When Cu2Ta4O11 (space group No. 15) (temperature: 300) is calculated with r²SCAN+U, the largest principal value of the r2SCAN+U BTE lattice thermal conductivity tensor at room temperature is 2.96 W/m·K, the average lattice thermal conductivity of the isotopically pure crystal at room temperature (BTE, r2SCAN+U) is 2.17 W/m·K, the Γ_4ph/Γ_total of heat-carrying phonons at room temperature (r2SCAN+U, BTE) is 15.0 %, the MFP above which phonons contribute half of κL at room temperature from the Boltzmann transport equation with r²SCAN+U is 4.5 nm, the a-axis lattice thermal conductivity κ_lat at room temperature (r2SCAN+U, phonon BTE) is 1.91 W/m·K and the lattice thermal conductivity along the b axis at room temperature (BTE, r2SCAN+U) is 1.68 W/m·K. We ran r²SCAN+U on 3R-silver cobalt oxide (temperature: 300) and found that its largest principal value of the r2SCAN+U BTE lattice thermal conductivity tensor at room temperature is 97.71 W/m·K, its average lattice thermal conductivity of the isotopically pure crystal at room temperature (BTE, r2SCAN+U) is 80.41 W/m·K, its Γ_4ph/Γ_total of heat-carrying phonons at room temperature (r2SCAN+U, BTE) is 9.9 %, its MFP above which phonons contribute half of κL at room temperature from the Boltzmann transport equation with r²SCAN+U is 101.6 nm, its a-axis lattice thermal conductivity κ_lat at room temperature (r2SCAN+U, phonon BTE) is 97.71 W/m·K and its lattice thermal conductivity along the b axis at room temperature (BTE, r2SCAN+U) is 97.71 W/m·K. When CsCuO (space group No. 63) (temperature: 300) is calculated with r²SCAN+U, the largest principal value of the r2SCAN+U BTE lattice thermal conductivity tensor at room temperature is 2.21 W/m·K, the average lattice thermal conductivity of the isotopically pure crystal at room temperature (BTE, r2SCAN+U) is 1.37 W/m·K, the Γ_4ph/Γ_total of heat-carrying phonons at room temperature (r2SCAN+U, BTE) is 19.1 %, the MFP above which phonons contribute half of κL at room temperature from the Boltzmann transport equation with r²SCAN+U is 5.9 nm, the a-axis lattice thermal conductivity κ_lat at room temperature (r2SCAN+U, phonon BTE) is 1.09 W/m·K and the lattice thermal conductivity along the b axis at room temperature (BTE, r2SCAN+U) is 0.78 W/m·K. When KPb2MgZnV3O12 (space group No. 88) (temperature: 300) is calculated with r²SCAN+U, the largest principal value of the r2SCAN+U BTE lattice thermal conductivity tensor at room temperature is 0.94 W/m·K, the average lattice thermal conductivity of the isotopically pure crystal at room temperature (BTE, r2SCAN+U) is 0.91 W/m·K, the Γ_4ph/Γ_total of heat-carrying phonons at room temperature (r2SCAN+U, BTE) is 19.6 %, the MFP above which phonons contribute half of κL at room temperature from the Boltzmann transport equation with r²SCAN+U is 1.1 nm, the a-axis lattice thermal conductivity κ_lat at room temperature (r2SCAN+U, phonon BTE) is 0.94 W/m·K and the lattice thermal conductivity along the b axis at room temperature (BTE, r2SCAN+U) is 0.94 W/m·K. When layered lithium chromium oxide (temperature: 300, grain: 20) is calculated with r²SCAN+U (remark: without scattering by spins), the largest principal value of the r2SCAN+U BTE lattice thermal conductivity tensor at room temperature is 20.21 W/m·K, the average lattice thermal conductivity of the isotopically pure crystal at room temperature (BTE, r2SCAN+U) is 15.48 W/m·K, the a-axis lattice thermal conductivity κ_lat at room temperature (r2SCAN+U, phonon BTE) is 20.21 W/m·K, the lattice thermal conductivity along the b axis at room temperature (BTE, r2SCAN+U) is 20.21 W/m·K and the κph ∥ c (300 K, BTE, r2SCAN with Hubbard U) is 5.27 W/m·K. When NaCuO2 (space group C2/m) (temperature: 300) is calculated with r²SCAN+U, the largest principal value of the r2SCAN+U BTE lattice thermal conductivity tensor at room temperature is 41.26 W/m·K, the average lattice thermal conductivity of the isotopically pure crystal at room temperature (BTE, r2SCAN+U) is 19.19 W/m·K, the Γ_4ph/Γ_total of heat-carrying phonons at room temperature (r2SCAN+U, BTE) is 13.5 %, the MFP above which phonons contribute half of κL at room temperature from the Boltzmann transport equation with r²SCAN+U is 25.6 nm, the a-axis lattice thermal conductivity κ_lat at room temperature (r2SCAN+U, phonon BTE) is 6.06 W/m·K and the lattice thermal conductivity along the b axis at room temperature (BTE, r2SCAN+U) is 41.26 W/m·K. When hexagonal perovskite barium nickelate (temperature: 300) is calculated with r²SCAN+U+rVV10, the largest principal value of the r2SCAN+U BTE lattice thermal conductivity tensor at room temperature is 43.83 W/m·K, the average lattice thermal conductivity of the isotopically pure crystal at room temperature (BTE, r2SCAN+U) is 17.53 W/m·K, the Γ_4ph/Γ_total of heat-carrying phonons at room temperature (r2SCAN+U, BTE) is 16.6 %, the MFP above which phonons contribute half of κL at room temperature from the Boltzmann transport equation with r²SCAN+U is 19.6 nm, the a-axis lattice thermal conductivity κ_lat at room temperature (r2SCAN+U, phonon BTE) is 2.87 W/m·K and the lattice thermal conductivity along the b axis at room temperature (BTE, r2SCAN+U) is 2.87 W/m·K. When LiMoO2 (space group No. 166) (temperature: 300, grain: 20) is calculated with r²SCAN+U (remark: without scattering by spins), the largest principal value of the r2SCAN+U BTE lattice thermal conductivity tensor at room temperature is 7.98 W/m·K, the average lattice thermal conductivity of the isotopically pure crystal at room temperature (BTE, r2SCAN+U) is 6.88 W/m·K, the a-axis lattice thermal conductivity κ_lat at room temperature (r2SCAN+U, phonon BTE) is 7.98 W/m·K, the lattice thermal conductivity along the b axis at room temperature (BTE, r2SCAN+U) is 7.98 W/m·K and the κph ∥ c (300 K, BTE, r2SCAN with Hubbard U) is 4.32 W/m·K. When molybdenum(III) oxide (Mo2O3) (space group No. 167) (temperature: 300) is calculated with r²SCAN+U (remark: without scattering by spins), the largest principal value of the r2SCAN+U BTE lattice thermal conductivity tensor at room temperature is 41.03 W/m·K, the average lattice thermal conductivity of the isotopically pure crystal at room temperature (BTE, r2SCAN+U) is 31.39 W/m·K, the a-axis lattice thermal conductivity κ_lat at room temperature (r2SCAN+U, phonon BTE) is 24.45 W/m·K, the lattice thermal conductivity along the b axis at room temperature (BTE, r2SCAN+U) is 24.45 W/m·K and the κph ∥ c (300 K, BTE, r2SCAN with Hubbard U) is 41.03 W/m·K. We ran r²SCAN+U on K2Cu3(SeO3)4 (space group No. 2) (temperature: 300) (remark: without scattering by spins) and found that its largest principal value of the r2SCAN+U BTE lattice thermal conductivity tensor at room temperature is 1.65 W/m·K, its average lattice thermal conductivity of the isotopically pure crystal at room temperature (BTE, r2SCAN+U) is 1.04 W/m·K, its a-axis lattice thermal conductivity κ_lat at room temperature (r2SCAN+U, phonon BTE) is 1.65 W/m·K, its lattice thermal conductivity along the b axis at room temperature (BTE, r2SCAN+U) is 0.64 W/m·K and its κph ∥ c (300 K, BTE, r2SCAN with Hubbard U) is 0.92 W/m·K. We ran r²SCAN+U on Mg4VO5 (space group No. 166) (temperature: 300) (remark: without scattering by spins) and found that its largest principal value of the r2SCAN+U BTE lattice thermal conductivity tensor at room temperature is 30.40 W/m·K, its average lattice thermal conductivity of the isotopically pure crystal at room temperature (BTE, r2SCAN+U) is 28.76 W/m·K, its a-axis lattice thermal conductivity κ_lat at room temperature (r2SCAN+U, phonon BTE) is 30.40 W/m·K, its lattice thermal conductivity along the b axis at room temperature (BTE, r2SCAN+U) is 30.40 W/m·K and its κph ∥ c (300 K, BTE, r2SCAN with Hubbard U) is 17.91 W/m·K. We ran r²SCAN+U on cesium neptunate (Cs2NpO4) (space group No. 139) (temperature: 300) (remark: without scattering by spins) and found that its largest principal value of the r2SCAN+U BTE lattice thermal conductivity tensor at room temperature is 5.97 W/m·K, its average lattice thermal conductivity of the isotopically pure crystal at room temperature (BTE, r2SCAN+U) is 4.41 W/m·K, its a-axis lattice thermal conductivity κ_lat at room temperature (r2SCAN+U, phonon BTE) is 5.97 W/m·K, its lattice thermal conductivity along the b axis at room temperature (BTE, r2SCAN+U) is 5.97 W/m·K and its κph ∥ c (300 K, BTE, r2SCAN with Hubbard U) is 1.22 W/m·K. When PbV4O9 (space group No. 85) (temperature: 300) is calculated with r²SCAN+U (remark: without scattering by spins), the largest principal value of the r2SCAN+U BTE lattice thermal conductivity tensor at room temperature is 5.22 W/m·K, the average lattice thermal conductivity of the isotopically pure crystal at room temperature (BTE, r2SCAN+U) is 4.24 W/m·K, the a-axis lattice thermal conductivity κ_lat at room temperature (r2SCAN+U, phonon BTE) is 5.22 W/m·K, the lattice thermal conductivity along the b axis at room temperature (BTE, r2SCAN+U) is 5.22 W/m·K and the κph ∥ c (300 K, BTE, r2SCAN with Hubbard U) is 2.19 W/m·K. We ran r²SCAN+U on NaMoO2 (space group No. 166) (temperature: 300) (remark: without scattering by spins) and found that its largest principal value of the r2SCAN+U BTE lattice thermal conductivity tensor at room temperature is 25.68 W/m·K, its average lattice thermal conductivity of the isotopically pure crystal at room temperature (BTE, r2SCAN+U) is 21.11 W/m·K, its a-axis lattice thermal conductivity κ_lat at room temperature (r2SCAN+U, phonon BTE) is 25.68 W/m·K, its lattice thermal conductivity along the b axis at room temperature (BTE, r2SCAN+U) is 25.68 W/m·K and its κph ∥ c (300 K, BTE, r2SCAN with Hubbard U) is 7.41 W/m·K. When Cr2TiV2O10 (space group No. 11) (temperature: 300) is calculated with r²SCAN+U (remark: without scattering by spins), the largest principal value of the r2SCAN+U BTE lattice thermal conductivity tensor at room temperature is 15.81 W/m·K, the average lattice thermal conductivity of the isotopically pure crystal at room temperature (BTE, r2SCAN+U) is 13.34 W/m·K, the a-axis lattice thermal conductivity κ_lat at room temperature (r2SCAN+U, phonon BTE) is 13.84 W/m·K, the lattice thermal conductivity along the b axis at room temperature (BTE, r2SCAN+U) is 15.81 W/m·K and the κph ∥ c (300 K, BTE, r2SCAN with Hubbard U) is 10.04 W/m·K. When Mg2FeF6 (space group No. 136) (temperature: 300) is calculated with r²SCAN+U (remark: without scattering by spins), the largest principal value of the r2SCAN+U BTE lattice thermal conductivity tensor at room temperature is 11.17 W/m·K, the average lattice thermal conductivity of the isotopically pure crystal at room temperature (BTE, r2SCAN+U) is 10.45 W/m·K, the a-axis lattice thermal conductivity κ_lat at room temperature (r2SCAN+U, phonon BTE) is 9.94 W/m·K, the lattice thermal conductivity along the b axis at room temperature (BTE, r2SCAN+U) is 9.94 W/m·K and the κph ∥ c (300 K, BTE, r2SCAN with Hubbard U) is 11.17 W/m·K. We ran r²SCAN+U on TiV2O7 (space group No. 14) (temperature: 300) and found that its largest principal value of the r2SCAN+U BTE lattice thermal conductivity tensor at room temperature is 2.29 W/m·K, its average lattice thermal conductivity of the isotopically pure crystal at room temperature (BTE, r2SCAN+U) is 1.69 W/m·K, its Γ_4ph/Γ_total of heat-carrying phonons at room temperature (r2SCAN+U, BTE) is 27.8 %, its MFP above which phonons contribute half of κL at room temperature from the Boltzmann transport equation with r²SCAN+U is 5.9 nm, its a-axis lattice thermal conductivity κ_lat at room temperature (r2SCAN+U, phonon BTE) is 1.62 W/m·K and its lattice thermal conductivity along the b axis at room temperature (BTE, r2SCAN+U) is 1.46 W/m·K. When normal spinel magnesium orthotitanate (space group No. 227) (temperature: 300) is calculated with r²SCAN+U, the largest principal value of the r2SCAN+U BTE lattice thermal conductivity tensor at room temperature is 28.50 W/m·K, the average lattice thermal conductivity of the isotopically pure crystal at room temperature (BTE, r2SCAN+U) is 29.18 W/m·K, the Γ_4ph/Γ_total of heat-carrying phonons at room temperature (r2SCAN+U, BTE) is 3.7 %, the MFP above which phonons contribute half of κL at room temperature from the Boltzmann transport equation with r²SCAN+U is 66.9 nm, the a-axis lattice thermal conductivity κ_lat at room temperature (r2SCAN+U, phonon BTE) is 28.50 W/m·K and the lattice thermal conductivity along the b axis at room temperature (BTE, r2SCAN+U) is 28.50 W/m·K. When Mg3VO4 (space group No. 221) (temperature: 300, grain: 20) is calculated with r²SCAN+U (remark: without scattering by spins), the largest principal value of the r2SCAN+U BTE lattice thermal conductivity tensor at room temperature is 44.66 W/m·K, the average lattice thermal conductivity of the isotopically pure crystal at room temperature (BTE, r2SCAN+U) is 46.97 W/m·K, the a-axis lattice thermal conductivity κ_lat at room temperature (r2SCAN+U, phonon BTE) is 44.66 W/m·K, the lattice thermal conductivity along the b axis at room temperature (BTE, r2SCAN+U) is 44.66 W/m·K and the κph ∥ c (300 K, BTE, r2SCAN with Hubbard U) is 44.66 W/m·K. When AlTiCl6 (space group No. 162) (temperature: 300, grain: 20) is calculated with r²SCAN+U+rVV10 (remark: without scattering by spins), the largest principal value of the r2SCAN+U BTE lattice thermal conductivity tensor at room temperature is 14.95 W/m·K, the average lattice thermal conductivity of the isotopically pure crystal at room temperature (BTE, r2SCAN+U) is 5.64 W/m·K, the a-axis lattice thermal conductivity κ_lat at room temperature (r2SCAN+U, phonon BTE) is 0.79 W/m·K, the lattice thermal conductivity along the b axis at room temperature (BTE, r2SCAN+U) is 0.79 W/m·K and the κph ∥ c (300 K, BTE, r2SCAN with Hubbard U) is 14.95 W/m·K. When Cu2InMoO4 (space group No. 166) (temperature: 300) is calculated with r²SCAN+U (remark: without scattering by spins), the largest principal value of the r2SCAN+U BTE lattice thermal conductivity tensor at room temperature is 29.84 W/m·K, the average lattice thermal conductivity of the isotopically pure crystal at room temperature (BTE, r2SCAN+U) is 26.04 W/m·K, the a-axis lattice thermal conductivity κ_lat at room temperature (r2SCAN+U, phonon BTE) is 22.63 W/m·K, the lattice thermal conductivity along the b axis at room temperature (BTE, r2SCAN+U) is 22.63 W/m·K and the κph ∥ c (300 K, BTE, r2SCAN with Hubbard U) is 29.84 W/m·K. We ran r²SCAN+U on Tl2Mo4O13 (space group R3) (temperature: 300) and found that its largest principal value of the r2SCAN+U BTE lattice thermal conductivity tensor at room temperature is 0.85 W/m·K, its average lattice thermal conductivity of the isotopically pure crystal at room temperature (BTE, r2SCAN+U) is 0.69 W/m·K, its Γ_4ph/Γ_total of heat-carrying phonons at room temperature (r2SCAN+U, BTE) is 16.0 %, its MFP above which phonons contribute half of κL at room temperature from the Boltzmann transport equation with r²SCAN+U is 2.1 nm, its a-axis lattice thermal conductivity κ_lat at room temperature (r2SCAN+U, phonon BTE) is 0.85 W/m·K and its lattice thermal conductivity along the b axis at room temperature (BTE, r2SCAN+U) is 0.85 W/m·K. We ran r²SCAN+U on MnAlAsO6 (space group No. 149) (temperature: 300) (remark: without scattering by spins) and found that its largest principal value of the r2SCAN+U BTE lattice thermal conductivity tensor at room temperature is 23.78 W/m·K, its average lattice thermal conductivity of the isotopically pure crystal at room temperature (BTE, r2SCAN+U) is 21.45 W/m·K, its a-axis lattice thermal conductivity κ_lat at room temperature (r2SCAN+U, phonon BTE) is 23.78 W/m·K, its lattice thermal conductivity along the b axis at room temperature (BTE, r2SCAN+U) is 23.78 W/m·K and its κph ∥ c (300 K, BTE, r2SCAN with Hubbard U) is 16.74 W/m·K. We ran r²SCAN+U on RbCuO (space group No. 139) (temperature: 300) and found that its largest principal value of the r2SCAN+U BTE lattice thermal conductivity tensor at room temperature is 2.06 W/m·K, its average lattice thermal conductivity of the isotopically pure crystal at room temperature (BTE, r2SCAN+U) is 1.99 W/m·K, its Γ_4ph/Γ_total of heat-carrying phonons at room temperature (r2SCAN+U, BTE) is 10.0 %, its MFP above which phonons contribute half of κL at room temperature from the Boltzmann transport equation with r²SCAN+U is 16.8 nm, its a-axis lattice thermal conductivity κ_lat at room temperature (r2SCAN+U, phonon BTE) is 1.94 W/m·K and its lattice thermal conductivity along the b axis at room temperature (BTE, r2SCAN+U) is 1.94 W/m·K. We ran r²SCAN+U on molybdenum trifluoride (MoF3) (space group No. 182) (temperature: 300) (remark: without scattering by spins) and found that its largest principal value of the r2SCAN+U BTE lattice thermal conductivity tensor at room temperature is 11.83 W/m·K, its average lattice thermal conductivity of the isotopically pure crystal at room temperature (BTE, r2SCAN+U) is 7.85 W/m·K, its a-axis lattice thermal conductivity κ_lat at room temperature (r2SCAN+U, phonon BTE) is 5.72 W/m·K, its lattice thermal conductivity along the b axis at room temperature (BTE, r2SCAN+U) is 5.72 W/m·K and its κph ∥ c (300 K, BTE, r2SCAN with Hubbard U) is 11.83 W/m·K. When 2H-copper scandium oxide (space group No. 194) (temperature: 300) is calculated with r²SCAN+U, the largest principal value of the r2SCAN+U BTE lattice thermal conductivity tensor at room temperature is 37.42 W/m·K, the average lattice thermal conductivity of the isotopically pure crystal at room temperature (BTE, r2SCAN+U) is 27.99 W/m·K, the Γ_4ph/Γ_total of heat-carrying phonons at room temperature (r2SCAN+U, BTE) is 11.1 %, the MFP above which phonons contribute half of κL at room temperature from the Boltzmann transport equation with r²SCAN+U is 95.7 nm, the a-axis lattice thermal conductivity κ_lat at room temperature (r2SCAN+U, phonon BTE) is 22.13 W/m·K and the lattice thermal conductivity along the b axis at room temperature (BTE, r2SCAN+U) is 22.13 W/m·K. We ran r²SCAN+U on brannerite-type cadmium metavanadate (space group No. 12) (temperature: 300) and found that its largest principal value of the r2SCAN+U BTE lattice thermal conductivity tensor at room temperature is 7.17 W/m·K, its average lattice thermal conductivity of the isotopically pure crystal at room temperature (BTE, r2SCAN+U) is 4.38 W/m·K, its Γ_4ph/Γ_total of heat-carrying phonons at room temperature (r2SCAN+U, BTE) is 11.1 %, its MFP above which phonons contribute half of κL at room temperature from the Boltzmann transport equation with r²SCAN+U is 5.4 nm, its a-axis lattice thermal conductivity κ_lat at room temperature (r2SCAN+U, phonon BTE) is 3.00 W/m·K and its lattice thermal conductivity along the b axis at room temperature (BTE, r2SCAN+U) is 7.17 W/m·K. When K5Cu3O4 (space group P-1) (temperature: 300) is calculated with r²SCAN+U, the largest principal value of the r2SCAN+U BTE lattice thermal conductivity tensor at room temperature is 1.36 W/m·K, the average lattice thermal conductivity of the isotopically pure crystal at room temperature (BTE, r2SCAN+U) is 1.01 W/m·K, the Γ_4ph/Γ_total of heat-carrying phonons at room temperature (r2SCAN+U, BTE) is 15.0 %, the MFP above which phonons contribute half of κL at room temperature from the Boltzmann transport equation with r²SCAN+U is 9.9 nm, the a-axis lattice thermal conductivity κ_lat at room temperature (r2SCAN+U, phonon BTE) is 1.31 W/m·K and the lattice thermal conductivity along the b axis at room temperature (BTE, r2SCAN+U) is 0.97 W/m·K. We ran r²SCAN+U on Ca3VO4 (space group I4/mmm) (temperature: 300) (remark: without scattering by spins) and found that its largest principal value of the r2SCAN+U BTE lattice thermal conductivity tensor at room temperature is 19.48 W/m·K, its average lattice thermal conductivity of the isotopically pure crystal at room temperature (BTE, r2SCAN+U) is 18.83 W/m·K, its a-axis lattice thermal conductivity κ_lat at room temperature (r2SCAN+U, phonon BTE) is 19.48 W/m·K, its lattice thermal conductivity along the b axis at room temperature (BTE, r2SCAN+U) is 19.48 W/m·K and its κph ∥ c (300 K, BTE, r2SCAN with Hubbard U) is 17.11 W/m·K. When MgCo2MnO6 (space group No. 146) (temperature: 300) is calculated with r²SCAN+U (remark: without scattering by spins), the largest principal value of the r2SCAN+U BTE lattice thermal conductivity tensor at room temperature is 34.65 W/m·K, the average lattice thermal conductivity of the isotopically pure crystal at room temperature (BTE, r2SCAN+U) is 33.41 W/m·K, the a-axis lattice thermal conductivity κ_lat at room temperature (r2SCAN+U, phonon BTE) is 32.40 W/m·K, the lattice thermal conductivity along the b axis at room temperature (BTE, r2SCAN+U) is 32.40 W/m·K and the κph ∥ c (300 K, BTE, r2SCAN with Hubbard U) is 34.65 W/m·K. We ran r²SCAN+U on Lu2MoO6 (space group P2/c) (temperature: 300) and found that its largest principal value of the r2SCAN+U BTE lattice thermal conductivity tensor at room temperature is 5.21 W/m·K, its average lattice thermal conductivity of the isotopically pure crystal at room temperature (BTE, r2SCAN+U) is 4.37 W/m·K, its Γ_4ph/Γ_total of heat-carrying phonons at room temperature (r2SCAN+U, BTE) is 4.7 %, its MFP above which phonons contribute half of κL at room temperature from the Boltzmann transport equation with r²SCAN+U is 42.7 nm, its a-axis lattice thermal conductivity κ_lat at room temperature (r2SCAN+U, phonon BTE) is 3.79 W/m·K and its lattice thermal conductivity along the b axis at room temperature (BTE, r2SCAN+U) is 5.21 W/m·K. When tricalcium tungstate (Ca3WO6) (space group No. 14) (temperature: 300) is calculated with r²SCAN+U, the largest principal value of the r2SCAN+U BTE lattice thermal conductivity tensor at room temperature is 2.75 W/m·K, the average lattice thermal conductivity of the isotopically pure crystal at room temperature (BTE, r2SCAN+U) is 2.61 W/m·K, the Γ_4ph/Γ_total of heat-carrying phonons at room temperature (r2SCAN+U, BTE) is 19.8 %, the MFP above which phonons contribute half of κL at room temperature from the Boltzmann transport equation with r²SCAN+U is 16.3 nm, the a-axis lattice thermal conductivity κ_lat at room temperature (r2SCAN+U, phonon BTE) is 2.51 W/m·K and the lattice thermal conductivity along the b axis at room temperature (BTE, r2SCAN+U) is 2.59 W/m·K.